HfTi2Pt4Sb4 [I-42m], Ta substituting for Ti, 1 in 8 / BEEF-vdW (remark: doubtful) / cell spin magnetic moment 0.464 μB / max. atomic spin moment m_s 0.110 μB
beta-GaS, Ta_{Ga}, 1 out of 16 / r2SCAN+D3(BJ)-ATM / cell spin magnetic moment 2 μB / max. atomic spin moment m_s 0.932 μB
cubic SiO2 [Im-3m], B_{Si}, 1 out of 8 / PBEsol+SOC / cell spin magnetic moment 1 μB / max. atomic spin moment m_s 0.191 μB / magnitude of the largest atomic orbital magnetic moment 0.002 μB
thortveitite-type Y2Si2O7, vanadium substituting for Si, 1 out of 6 / r2SCAN+rVV10 / cell spin magnetic moment 1 μB / max. atomic spin moment m_s 0.774 μB
α-CuGaO2, Re_{Ga}, doped with 25% rhenium / DFT-PBEsol (remark: doubtful: the moment doesn't fit the electron count, so bands are partly filled on this k-mesh) / cell spin magnetic moment 2.139 μB / max. atomic spin moment m_s 1.250 μB
monoclinic Ca2FeSbO6 [P2_1/c], Sb_{Fe}[0], cell size N_atoms = 40 / r2SCAN+rVV10 (remark: not the ground state) / cell spin magnetic moment 13 μB / max. atomic spin moment m_s 3.730 μB
monoclinic SrZrO3 (strontium zirconium oxide) [C2/m], V_{Zr}[0], cell size N_atoms = 40 / DFT-r2SCAN / cell spin magnetic moment 4 μB / max. atomic spin moment m_s 0.851 μB
AgGeAsO5 [C2/c], neutral Ag vacancy, 32-atom cell / DFT (LDA) / cell spin magnetic moment 1 μB / max. atomic spin moment m_s 0.183 μB
NbSnS2Se2 [P-3m1], Fe substituting for Sn, 1 in 4 / r2SCAN+rVV10 (remark: doubtful: the run may have ended in a false, metastable or unconverged electronic or spin state) / cell spin magnetic moment 2.959 μB / max. atomic spin moment m_s 1.419 μB
SrSi2-type BaSi2, Bi_{Si}, 1 out of 32 / DFT-HSE06 / cell spin magnetic moment 1 μB / max. atomic spin moment m_s 0.073 μB
rhombohedral Ga6AlSb7 (gallium aluminum antimonide) [R3], V_{Sb}[0] (site 3 of 3), cell size N_atoms = 28 / PBE0 (remark: doubtful) / cell spin magnetic moment 1 μB
GeSi7 [P-4m2], neutral Ge vacancy, 64-atom cell / DFT-PBEsol (remark: doubtful) / cell spin magnetic moment 0.247 μB / max. atomic spin moment m_s 0.016 μB
tetragonal SrHfO3 [I4/mcm], Ta_{Hf}, doped with 25% tantalum / r2SCAN+rVV10 (remark: doubtful: the moment doesn't fit the electron count, so bands are partly filled on this k-mesh) / cell spin magnetic moment 0.624 μB / max. atomic spin moment m_s 0.319 μB
monoclinic Rb2AgCl7 (rubidium silver chloride) [C2/m], V_{Rb}[0], cell size N_atoms = 40 / DFT-r2SCAN / cell spin magnetic moment 0.996 μB / max. atomic spin moment m_s 0.101 μB
orthorhombic GaAl6P4As3 [Imm2], Si_{P} (site 2 of 2), 1 out of 8 / DFT-r2SCAN (remark: doubtful) / cell spin magnetic moment 0.238 μB / max. atomic spin moment m_s 0.050 μB
kieserite-type H2MnSeO5, Fe_{Mn}, 1 out of 4 / DFT-r2SCAN (remark: not the ground state) / cell spin magnetic moment 19 μB / max. atomic spin moment m_s 4.364 μB